thermal ALD of Al3Sc on Al/Sc-terminated Al3Sc(111) from Sc(Me-amd)3, then Al(N(CH3)2)3, then H2, doses: 10 Pa for 2 s then 100 Pa for 10 s then 100 Pa for 10 s, with 5 s purges, Me-amd: N,N'-dimethylacetamidinate | a mean-field microkinetic model on rev-vdW-DF2 (worse than guessing on published processes) (remark: this model missed its lab check; the precursor already loosens a ligand as it lands; the model has no sink for the precursor's carbon, so any that stays limits growth; saturation is unsure, as dense layers rebuild the surface; self-limited growth, off the film's composition, with solid ScN favoured; not yet steady) | net growth per cycle (GPC) of Al at 200 °C 0.00 atoms/nm² | net growth per cycle (GPC) of Sc at 200 °C 0.26 atoms/nm² | net growth per cycle (GPC) of Al at 400 °C 0.00 atoms/nm² | net growth per cycle (GPC) of Sc at 400 °C 0.40 atoms/nm²
pristine copper (111) substrate, surface Cu atom (bonded to 9 Cu, and to Cl of the adsorbate; 0.1 Å above the adsorbate-free surface's top heavy atom) beside intact adsorbed AsCl3, θ = 1.14 nm⁻² | PBEsol ΔSCF on r2SCAN+rVV10 geometries (remark: its lab check passed, but had no case like this; at best metastable, as a reacted form is lower) | Cu 2p3/2 XPS peak position on a Fermi-referenced binding-energy scale calibrated with one measured line 932.61 eV | Cu 2p3/2 relative binding energy (substrate line set to zero) -0.20 eV